Simulation summary

PBEsol on rescaled r²SCAN geometries gives a pair of substitutional zirconium (replacing copper) and interstitial oxygen atoms in cubic copper (Fm-3m) (108-site supercell) (remark: not checked against measurements) an Eb of the most stable configuration found (Eb > 0 for attraction) of 1.131 eV.
scalar-relativistic PBE0 predicts that an isolated pair of neutral Sc and Fe atoms (lowest electronic state found, relative to the separate atoms) (remark: not checked against measurements) has a pair potential V(r) at r = 0.2 Å of 10221.9 eV, a pair potential V(r) at r = 0.25 Å of 6317.0 eV, a pair potential V(r) at r = 0.3 Å of 4050.2 eV, a pair potential V(r) at r = 0.35 Å of 2710.6 eV, a pair potential V(r) at r = 0.4 Å of 1895.2 eV and a pair potential V(r) at r = 0.45 Å of 1378.7 eV.
r2SCAN gives interstitial W in amorphous Ta2N (relaxed from the largest voids, mean over sites) (remark: a learned potential made the glass) a Bader effective charge of W at its stable site, positive for electron loss of 0.11 e, a Bader volume of W at its equilibrium site of 17.4 Å3, a magnetic moment of W at rest of 0.0 Bohr magnetons and a nearest-neighbor distance of W in the relaxed structure of 2.06 angstrom.
RPBE//rev-vdW-DF2 predicts that the reaction CH2C(O)CHC(CH2)O* → CH2C(O)CHC(CH)O* + H* on Ru(10-11) has a forward activation barrier from the adsorbed reactant of 1.03 eV.
rev-vdW-DF2//r²SCAN+rVV10 predicts that the reaction [C2H5O]* + MoCl5 → Cl* + [C2H5O]MoCl4 at a full inhibitor layer of ethanol (bound by EtOH → C2H5O* + ½ H2; 6.7 per nm²) on W (110), bare (1.48 nm² cell) (remark: not checked against measurements; a lower path may exist; from a constrained structure, not a true saddle; the adsorbed precursor is ionized, so this holds only at about one per cell) has an activation barrier from the adsorbed state of 1.75 eV.
r²SCAN+rVV10 gives the reaction Cu* + 2 Cl* + 2 C2H6(g) → Cu vacancy + Cu(C2H5)2(g) + 2 HCl(g) at a top Cu atom (originally bonded to 4 Cl) on CuCl2(001) (1.67 nm² cell) (remark: this method missed its lab check on which materials etch; a lower magnetic state may exist) a net reaction energy per atom removed of 6.63 eV.
r²SCAN on HSE06 geometries predicts that a Sn(Si) center in α-quartz silica (charge -1, spin 1/2, about C1 symmetry, nucleus: O with 1 Si at 1.59 Å and 1 Sn at 2.07 Å, 2.07 Å from the atom with the most spin) (remark: a lower, rearranged state exists; in a test radical the isotropic part was over 25% off the all-electron value) has a ¹⁷O isotropic hyperfine coupling constant of -122 MHz and an anisotropic part b of the ¹⁷O hyperfine interaction (A∥ = a_iso + 2b) of -31.3 MHz.
RPBE + harmonic transition-state theory on rescaled r²SCAN geometries and vibrations predicts that an additional F atom in a-WSi2 (mean over cells, no tunneling) (remark: not checked against measurements; a cell of the glass isn't fully settled; a most stable site has a host atom moved to another place, and a lower one may have been missed; an unconverged hop may be higher; for H in metallic glasses such barriers are mostly above the measured ones; a learned potential made the glass; may be off by several orders of magnitude) has a lg(D/(m²·s⁻¹)) at 25 °C of -42.9, a lg(D/(m²·s⁻¹)) at 100 °C of -35.7 and a lg(D/(m²·s⁻¹)) at 400 °C of -22.8.
r²SCAN+rVV10 gives polar orthorhombic (Pca21) Hf0.5Zr0.5O2 with Ge on 6.25% of the cation sites ((111) film at +2% biaxial strain, one quasi-random Hf15Zr15Ge2O64 cell, single domain, axis 1 the long one and 3 along the polarization as counted from fluorite) (remark: not checked against measurements) an elastic stiffness constant C11 of 222 GPa, an elastic stiffness constant C22 of 362 GPa, an elastic stiffness constant C33 of 362 GPa, an elastic stiffness constant C23 of 117 GPa, an elastic stiffness constant C13 of 48 GPa and an elastic stiffness constant C12 of 82 GPa.
LDA on r²SCAN+rVV10 geometries gives a monoclinic P21/c ZrO2 (001) film sandwiched between short-circuited W(110) electrodes (8 cation planes thick, clamped to the polar phase's lattice, twofold axis a along the polar phase's long axis, bcc W strained to fit the film, abrupt single-domain model) (remark: not checked against measurements) an energy difference ΔE with respect to the equivalent polar-film capacitor of -9 meV per formula unit and a part of the energy relative to the polar capacitor that comes from the two interfaces and the field of 0.27 J/m².
r²SCAN ΔSCF on r²SCAN+rVV10 geometries gives a C atom (bonded to 3 H and N; one of 8 alike) of gaseous tetrakis(dimethylamido)zirconium (Zr(NMe2)4) (isolated molecule) (remark: its lab check passed, but lacked some of these elements) a C 1s XPS binding energy on the vacuum scale with single-line experimental calibration of 290.82 eV, a XPS chemical shift of C 1s vs. C bonded to 4 H in CH4(g) of -0.03 eV, a C 1s XPS shift due to initial-state effects, relative to C with 4 bonded H neighbors in CH4 vapor of 0.88 eV and a C 1s BE shift due to final-state effects, referenced to C with 4 bonded H neighbors in CH4 vapor of -0.91 eV.
r2SCAN gives an O atom (bonded to 3 Ga; 3.46 Å from the defect) at an O vacancy (charge 0; the missing O was bonded to 3 Ga; nearest metals Ga at 1.3 Å, Ga at 1.8 Å, Ga at 1.9 Å, Ga at 3.2 Å and Ga at 3.4 Å) in a-Ga2O3 (remark: not checked against measurements; a learned potential made the glass; includes a lasting rearrangement of the glass; with the core hole its sign may differ) an initial-state chemical shift of the O 1s binding energy from its mean in the defect-free film of 0.15 eV and an initial-state chemical shift of the O 1s XPS binding energy from the same atom's defect-free value of 0.14 eV.
HSE06 predicts that Se on O's site in InGaZnO4 (P2/m) (with its cations ordered, on the O site with 1 Ga + 3 In neighbours at a mean 2.15 Å, net spin 1 μB at charge +3 and 0 μB at charge +2, in a metastable form at charge +2) (remark: it has rearranged away from the named sites; one charge is never the lowest (negative U); an unsure charge correction; one vibration describes it poorly; from an extrapolated curve; such barriers missed their lab check, and real ones can be far lower) has a classical electron-capture energy barrier from the crossing of the configuration-coordinate curves, initial charge +3 of 0.11 eV.
PBEsol gives wurtzite-structure AlN with 50% of its cation sites occupied by Y (stress-free, one quasi-random Al24Y24N48 cell) a static relative permittivity εr normal to c at constant strain of 12.00 and a static relative permittivity εr along c at constant strain of 17.28.
LDA on r²SCAN+rVV10 geometries gives a freestanding HfO2 membrane with (001) faces and 6 cation layers, derived from the polar oIII polymorph (Pca2_1) (polar axis c, 1×2 cell, with 2 × (OH⁻ added on the positive face and H⁺ added on the negative face), doped with 1 Nb for Hf and 1 N for O per 52 Å² cell, dopants in the outermost cation layer at the polarization's positive face) (remark: not checked against measurements; includes a lasting rearrangement of the host; sensitive to the arrangement of H) a ΔE_vac(doped) − ΔE_vac(undoped) with ΔE_vac taken as positive minus negative polar face of -0.55 eV.
harmonic transition-state theory on RPBE//rev-vdW-DF2 predicts that C2H4(a) → CH2CH(a) + H(a) on the Ir(111) surface with a preadsorbed carbon density of 3.9 atoms/nm² (1.03 nm² cell) (remark: the layer rearranges into a lower form than its reference; the search may have missed a lower arrangement of the layer) has a 300 °C reverse rate constant per site at unit coverages, log10(k/s⁻¹) of 9.9.
a collision-limit estimate on r²SCAN-D4//PBE0-D3(BJ) with Lindemann falloff predicts that the gas-phase reaction Al(CH2CHCH2)I2 → AlI2 + CH2CHCH2 (remark: not checked against measurements) has a decadic logarithm of the maximum rate coefficient in s⁻¹ at 300 °C in 100 Pa of N2 of -2.7.
transition-state theory on r²SCAN+rVV10 (no better than guessing on published processes) gives the initial uptake of TaCl5 with no inhibitor on bare Cu(111) versus methylated amorphous SiO2 (a model of SiOCH), with 2.8 Si-CH3 and 1.4 OH per nm² (precursor at 10 Pa) (remark: this method missed its lab check on sticking probabilities; first steps on ideal surfaces, not a film's selectivity; one patch of a glass that a learned potential made; the limits are for a further step that takes 1 s or no time; the slab may have a lower form; this approach missed its lab check on selectivity) a lower estimate of log10 of the relative uptake rate, Cu(111) vs. SiOCH, at T = 400 °C of -0.2, a lower estimate of log10 of the relative uptake rate, Cu(111) vs. SiOCH, at T = 550 °C of -2.3, an upper end of the range of log10(rate on Cu(111) / rate on SiOCH) for uptake at 400 °C of 2.0 and an upper end of the range of log10(rate on Cu(111) / rate on SiOCH) for uptake at 550 °C of 2.5.
HISS predicts that an O vacancy near the interface of amorphous Al2O3 on amorphous In3GaZn2O8 (4.2 Å into the amorphous In3GaZn2O8 from interface 2, at a site bonded to 3 In) (remark: one site in one model; one charge is only metastable; the defect moves or rebonds away from this site; not converged with the cell's size; a lower structure may be missing; the same calculation in HSE06 missed its lab check) has a +2/+1 CTL referenced to the VBM of amorphous In3GaZn2O8 of 4.40 eV.
r²SCAN+rVV10 predicts that a surface Ni atom (bonded to 4 Si, and to 2 C of the adsorbate; 0.2 Å above the adsorbate-free surface's top heavy atom) beside intact adsorbed MgCp2 on clean NiSi(010) surface (indexed in Pnma with b as the shortest axis) (coverage 0.89 per nm²) (remark: the thin slab distorts; the surface is metastable, as it has a lower form; partly dissociated, with a bond stretched by over 18%; at best metastable, as a reacted form is lower) has a Ni-Si bond length (min) of 2.24 angstrom, a length of the longest nickel–silicon bond of 2.34 angstrom, a shortest surface–adsorbate Ni–C distance of 2.20 angstrom and a longest surface–adsorbate Ni–C bond of 2.34 angstrom.
ωB97M-V//ωB97X-D3(BJ) gives the gas-phase dissociation Ir(C5Me5)(CO) → Ir(C5Me5) + CO (remark: not checked against measurements; far from the other functionals; a ground state's spin is unsure) a dissociation energy at 0 K of 2.78 eV.
PBE0-D3(BJ)//ωB97X-D3(BJ) gives the NiCl + Cl⁻ channel of DEA to gaseous NiCl2 (remark: not checked against measurements) a thermodynamic threshold (T = 0 K) of 0.38 eV.
scalar-relativistic r²SCAN gives a two-atom system of uncharged Li and V in free space (lowest electronic state found, relative to the separate atoms) (remark: not checked against measurements) a pair potential V(r) at r = 0.3 Å of 695.3 eV, a pair potential V(r) at r = 0.35 Å of 476.4 eV, a pair potential V(r) at r = 0.4 Å of 337.0 eV and a pair potential V(r) at r = 0.45 Å of 246.0 eV.
PBEsol predicts that the perovskite modification of CaHfO3 ((111) film at +2% biaxial strain, space group P21/c, pseudocubic axes a ≤ b ≤ c) (remark: the same calculation in PBEsol on the r2SCAN+rVV10 structure missed its lab check) has an electronic contribution to the permittivity along a of 4.46, a high-frequency dielectric constant along b of 4.46 and a high-frequency dielectric constant along c of 4.41.